crystal & symmetry & system & method & remark & result \\
\hline
tetragonal Y$_{2}$Pd$_{6}$B & P4/mmm, no. 123 & - & PBEsol & - & density of states within about 0.4 eV of the Fermi energy 0.368 states/eV per atom \\
orthorhombic Pd$_{5}$Au$_{2}$Cu & Pbam, no. 55 & neutral Au antisite on the Cu site (Au$_{Cu}$), 32-site supercell & HISS & - & density of states within about 0.4 eV of the Fermi energy 0.481 states/eV per atom \\
orthorhombic Fe$_{3}$PtPd$_{2}$ & Cmmm, no. 65 & - & PBEsol & - & density of states within about 0.4 eV of the Fermi energy 0.759 states/eV per atom; spin polarization near E$_{F}$ -45.72 %; maximum atom-resolved spin moment 2.951 μB \\
monoclinic ordered Hf$_{0.2}$Zr$_{0.8}$C & C2/m, no. 12 & W dopant on a Zr site (W$_{Zr}$) (site 1 of 2), 1-in-12 replacement & TM & - & density of states within about 0.4 eV of the Fermi energy 0.196 states/eV per atom \\
monoclinic CoPd$_{3}$Ni$_{4}$ & Pm, no. 6 & neutral missing Ni atom (V$_{Ni}$) (site 4 of 4), 32-site supercell & r2SCAN & - & density of states within about 0.4 eV of the Fermi energy 0.984 states/eV per atom; spin polarization near E$_{F}$ -70.68 %; net spin magnetisation per cell 23.68 μB; maximum atom-resolved spin moment 2.171 μB \\
tetragonal TaMoN & P4/nmm, no. 129 & Co dopant on a Mo site (Co$_{Mo}$), 1-in-8 replacement & HSE06 & - & density of states within about 0.4 eV of the Fermi energy 0.253 states/eV per atom; spin polarization near E$_{F}$ 6.50 %; net spin magnetisation per cell 2.45 μB; maximum atom-resolved spin moment 2.025 μB \\
rhombohedral CoPdGe$_{4}$ & R-3m, no. 166 & Ru dopant on a Co site (Ru$_{Co}$), 1-in-4 replacement & r2SCAN+rVV10 & - & density of states within about 0.4 eV of the Fermi energy 0.336 states/eV per atom \\
Mn2Ni3Si & P63/mmc & - & LDA & - & density of states within about 0.4 eV of the Fermi energy 0.768 states/eV per atom; spin polarization near E$_{F}$ -29.15 %; maximum atom-resolved spin moment 3.538 μB \\
trigonal TaW$_{3}$MoN$_{5}$ & P3m1, no. 156 & neutral W antisite on the Mo site (W$_{Mo}$), 40-site supercell & r2SCAN & doubtful: the cells may differ in a second way, such as a distortion that only some of them made, so their differences needn't come from the stated change & density of states within about 0.4 eV of the Fermi energy 0.418 states/eV per atom \\
trigonal TiSi$_{2}$ & P3$_{2}$12, no. 153 & Pb dopant on a Ti site (Pb$_{Ti}$), 1-in-9 replacement & HSE03+SOC & - & density of states within about 0.4 eV of the Fermi energy 0.321 states/eV per atom \\
rhombohedral Pt$_{4}$PdS$_{8}$ & R-3m, no. 166 & neutral missing Pt atom (V$_{Pt}$) (site 2 of 2), 26-site supercell & r2SCAN & - & density of states within about 0.4 eV of the Fermi energy 0.205 states/eV per atom \\
tetragonal Cu$_{3}$BiSe$_{4}$ & I-42m, no. 121 & - & HSE06 & - & density of states within about 0.4 eV of the Fermi energy 0.286 states/eV per atom \\